Simulation summary

| Formula | System | Functional | Remark | Log10 of the Eyring rate per bond in s⁻¹ (80 °C, 1 mol/L of etchant) |
|---|---|---|---|---|
| the aqueous cleavage of the Si-Si bond of SiH2(OH)-SiH2BH3⁻ (a cluster model of boron-doped silicon) by F⁻ | 3 further explicit waters, etchant at 1 mol/L, associative path | PBE0-D3(BJ)/SMD//B3LYP-D4 | this method missed its lab check; the change with temperature is unreliable; continuum solvation is poor at so high a charge | -7.8 |